DFT results

Compound & Space group & System & Theory & Remark & Result \\
\hline
Bi2BrI5 & Cm & sheet, 4 layers & HSE06 & - & calculated Eg 2.79 eV \\
WGeSi(100) surface & #129 & t_film = 8.1 Å & PBE & - & WF 4.77 eV \\
PdNiSi₂(010) surface & #59 & t_film = 8.2 Å & PET-OMat-S (machine-learned potential) & - & specific surface energy 1.24 J/m² \\
aluminum & - & film, in (001) orientation,, ~10 Å thick, outermost Al replaced by Ni & LDA & doubtful & near-Fermi-level density of states (DOS, window half-width ≈ 0.2 eV) 0.489 states/eV per atom \\
GeSiO₄(100) surface & #113 & t_film = 8.5 Å & SevenNet-0+D3(BJ) (machine-learned potential) & - & specific surface energy 1.31 J/m² \\
GaAlBiAs & #24 & - & PET-OMat-S (machine-learned potential) & - & bulk modulus 46 GPa \\
bismuth selenoiodide & #62 & antimony-for-bismuth substitution (SbBi), site fraction 1/8 & MACE-MPA-0 (machine-learned potential) & - & substitutional energy 0.31 eV \\
Nb2AlC MAX phase & P63/mmc & (11-20) surface, 7.7 Å film & PBEsol & - & avg. NN distance rNN 2.277 Å; vertical distance between the film's topmost and bottommost nuclei 6.152 Å; shortest interatomic distance 2.061 Å \\
anatase-type zirconium dioxide & - & - & r2SCAN & - & lattice parameter a 4.014 Å; length of lattice vector c 10.70 Å \\
Sc₃In₂N₅ & #12 & - & r2SCAN & - & In–neighbour distance averaged over the 6 closest atoms 2.316 Å \\
B2 CoAl & Pm-3m & (110) surface, 5.9 Å film & WC & doubtful: it includes the strain energy of another functional's geometry & specific surface energy 2.40 J/m² \\
PbSiGe2 & P-4m2 & Bi substituting for Ge, 1 in 16 & PBEsol & - & lattice parameter a 4.186 Å; length of lattice vector c 6.049 Å; average bond length at the dopant site (4 nearest neighbors) 2.831 Å; ΔV_atom/V_atom 2.449 % \\